ωB97X-D3(BJ) run on gaseous La(NEtMe)2(OH), name: bis(ethylmethylamido)(hydroxo)lanthanum finished: shortest La-N distance (center to ligand) = 2.301 Å, longest La-N distance (center to ligand) = 2.324 Å, La-O distance = 2.200 Å, N-La-N angle = 113 degrees, smallest N-La-O angle = 119 degrees, largest N-La-O angle = 120 degrees